Simulation summary

## arsenopyrite-type iridium pernitride, -2.25% biaxial strain parallel to (100)
TM results
remark: doubtful
mh* (harmonic average over directions): 0.426 m_e

## intermetallic Ti₃Pt₄Bi₄ (I4̄2m)
r2SCAN meta-GGA results
mh* (harmonic average over directions): 0.582 m_e

## ordered Cs₂AuP₀.₅Sb₀.₅ (Amm2)
DFT (PBEsol) results
mh* (harmonic average over directions): 0.860 m_e
VRH shear modulus G: 5.40 GPa
aggregate Young's modulus Y (VRH): 14.64 GPa
polycrystalline Poisson's ratio ν (Hill average): 0.356
polycrystalline P-wave velocity: 2.003 km/s

## hafnium ruthenium palladium phosphide Hf₂RuPdP₂ (P4̄m2)
TPSS results
mh* (harmonic average over directions): 0.623 m_e

## Al4ZrGeS10 (Amm2)
LAK results
mh* (harmonic average over directions): 0.593 m_e

## C₁₄H₈S₂ (P2₁/c)
optB88-vdW results
mh* (harmonic average over directions): 3.138 m_e

## KLiTlAs (R3m)
MVS results
mh* (harmonic average over directions): 0.554 m_e

## MgCrF5 (C2/c)
r2SCAN meta-GGA results
mh* (harmonic average over directions): 4.678 m_e
largest on-site spin moment: 2.842 Bohr magnetons

## Cd2GeSe4 (I-4)
DFT (PBEsol) results
mh* (harmonic average over directions): 0.230 m_e
relative energy vs. the Aem2 polymorph: -59.72 meV per atom

## BSeS (P-1)
vdW-DF2 results
mh* (harmonic average over directions): 0.913 m_e
VRH shear modulus G: 7.07 GPa
aggregate Young's modulus Y (VRH): 18.10 GPa
polycrystalline Poisson's ratio ν (Hill average): 0.280

## cubic strontium stannate (Pm3̄m)
GLLB-SC results
remark: doubtful
mh* (harmonic average over directions): 1.306 m_e

## ordered In₀.₆Al₀.₄P₀.₆Sb₀.₄ (Imm2), uniaxial strain ε = +1% along [100]
DFT (PBEsol) results
mh* (harmonic average over directions): 0.133 m_e
ΔE vs. the undeformed cell: 0.673 meV per atom
applied uniaxial stress (σ > 0 for tension): 0.815 GPa

## S₇SeSn₃Ti (R3m), uniaxial strain ε = -2% along [0001]
LAK results
remark: doubtful
mh* (harmonic average over directions): 1.006 m_e

## calcium bismuth tantalum oxide Ca₂BiTaO₆ (Fm3̄m)
DFT (PBEsol) results
mh* (harmonic average over directions): 0.339 m_e
relative energy vs. the Amm2 polymorph: 141.4 meV per atom

## thallium niobium oxide TlNbO₄ (P2/c), constrained to the InNbO₄ lattice
HSE06 hybrid DFT results
remark: doubtful
mh* (harmonic average over directions): 1.327 m_e

## SrCaPb2S4 (Imma)
r2SCAN meta-GGA results
remark: doubtful
mh* (harmonic average over directions): 0.590 m_e

## HfO2 (Pca21), -2.25% uniaxial strain along [001]
HLE16 results
mh* (harmonic average over directions): 2.087 m_e

## C₆H₁₆B₂Cl₄N₂ (P1̄), +1.5% biaxial strain parallel to (001)
rVV10 results
remark: doubtful
mh* (harmonic average over directions): 3.611 m_e

## Tl2HCl (P4/mmm)
rVV10 results
mh* (harmonic average over directions): 0.326 m_e
VRH shear modulus G: 7.77 GPa
aggregate Young's modulus Y (VRH): 21.04 GPa
C11: 34.57 GPa
C12: 30.33 GPa

## PbTiAs2O8 (C2/m), +4.5% biaxial strain in the (010) plane
r2SCAN meta-GGA results
remark: doubtful
mh* (harmonic average over directions): 2.203 m_e

## ordered GaSe₀.₅S₀.₅ (P2/m), uniaxial strain ε = +0.5% along [010]
AK13 results
mh* (harmonic average over directions): 0.804 m_e

## cadmium sulfide (R3m), uniaxial strain ε = -1.5% along [11̄00]
r2SCAN meta-GGA results
mh* (harmonic average over directions): 0.421 m_e
ΔE vs. the undeformed cell: 0.959 meV per atom
applied uniaxial stress (σ > 0 for tension): -0.695 GPa
expt.: unstrained CdS (P63mc): hole mass = 0.8 m_e (density-of-states)

## zinc indium bismuth selenide Zn₃InBiSe₆ (R3), constrained to the Zn₃TlInSe₆ lattice
DFT (PBEsol) results
mh* (harmonic average over directions): 0.579 m_e

## Br₂GeY₂ (P3̄m1)
r2SCAN+D3(BJ) results
mh* (harmonic average over directions): 0.568 m_e

## C4H4N8 (P21/c)
DFT-LDA results
remark: doubtful
mh* (harmonic average over directions): 3.551 m_e

## rubidium nickel hydride Rb₂NiH₄ (I4/mmm)
DFT (PBEsol) results
remark: doubtful
mh* (harmonic average over directions): 8.963 m_e

## ordered W₀.₂₅Mo₀.₇₅Se₂ (P6̄m2), -2% biaxial strain parallel to (0001)
MGGAC results
remark: doubtful
mh* (harmonic average over directions): 1.225 m_e

## rubidium lanthanum bismuth sulfide Rb₂LaBiS₄ (P2/m), at a pressure of 1 GPa
rSCAN results
mh* (harmonic average over directions): 0.697 m_e

## YInHf2O7 (Imma)
HSE06 hybrid DFT results
remark: doubtful
mh* (harmonic average over directions): 1.188 m_e

## CdPb4Te5 (I4/mmm)
HSE06 hybrid DFT results
remark: doubtful
mh* (harmonic average over directions): 0.161 m_e

## lead cadmium chloride Pb₂CdCl₆ (P3̄1m)
DFT-LDA results
mh* (harmonic average over directions): 0.787 m_e

## ordered CuIn₀.₂₅Ga₀.₂₅Al₀.₅S₂ (Amm2), uniaxial strain ε = +1% along [100]
r2SCAN meta-GGA results
mh* (harmonic average over directions): 0.611 m_e
ΔE vs. the undeformed cell: 0.565 meV per atom
applied uniaxial stress (σ > 0 for tension): 1.014 GPa